Computed values

| Compound | Case | Theory | Remark | Result |
|---|---|---|---|---|
| freestanding Hf₀.₅Zr₀.₅O₂ membrane with (101) faces and 8 cation layers, derived from the polar oIII polymorph (Pca2_1) | polar axis: c, ordering: alternate Hf and Zr planes, adsorbates: none | one-shot HSE06 on r²SCAN+rVV10 orbitals and geometries | not checked against measurements; includes the effect of the field from its faces' net charge | surface excess energy per unit area relative to the parent crystal, averaged over both sides 1.803 J m⁻²; relative energy with the bulk monoclinic (P21/c) phase set to zero 583.9 meV per cation |
| free-standing HfO₂ slab (parent phase: tetragonal P42/nmc, orientation: (001), cation layers: 6) | orientation given for a 3.6 × 3.6 × 5.2 Å bulk cell, each surface carrying 1 adsorbed NH₃ per 25 Å² | r²SCAN on r²SCAN+rVV10 geometries | not checked against measurements; the film left that phase as it relaxed, and what it became depends on the search | slab energy in excess of the bulk crystal and free NH₃ at 0 K, divided by the total area of both surfaces 0.505 J m⁻²; energy above the monoclinic bulk (space group P21/c), with NH₃ referenced to the free molecule at 0 K 281.2 meV per cation; adsorption energy per NH₃ relative to the bare film (negative if favorable) -1.555 eV |
| freestanding (101)-oriented nonpolar Pbcn ZrO₂ thin film with a thickness of 12 cation layers | orientation given in the axes of a 5.0 × 5.6 × 5.2 Å cell, both faces clean | r²SCAN+rVV10 | not checked against measurements; the Pbcn crystal isn't quite a minimum; the film left that phase as it relaxed, and what it became depends on the search | surface excess energy per unit area relative to the parent crystal, averaged over both sides 1.270 J m⁻²; relative energy with the bulk monoclinic (P21/c) phase set to zero 410.3 meV per cation; absolute vacuum-level difference between the two surfaces 0.00 eV |